crystal & theory & remark & substitutional Ga energy relative to the most stable Ga site there [eV] & excess energy of the Ga_Rh–V_Rh defect complex over the most favorable Ga state there [eV] \\
\hline
migration of Ga atoms through the bulk rhodium lattice & RPBE & the same calculation in r2SCAN missed its lab check & 0.00 & 1.60 \\